Simulation summary

amorphous InGaZnO4 of low density (4.75 g/cm³), O atom (bonded to 1 In and 3 Zn; 3.38 Å from the defect) at an O vacancy (charge +2; the missing O was bonded to 1 In, 1 Ga and 1 Zn; nearest metals Ga at 2.1 Å, In at 2.5 Å, Zn at 2.5 Å, In at 3.3 Å and Ga at 3.4 Å); DFT-r2SCAN (remark: not checked against measurements; a learned potential made the glass; without the cell's charged background, about 0.2 eV higher per unit of positive charge; with the core hole its sign may differ); O 1s BE shift (initial state only) vs. mean O BE of the defect-free film: -0.01 eV; initial-state O 1s core-level binding energy shift relative to the same atom in the defect-free structure: 0.22 eV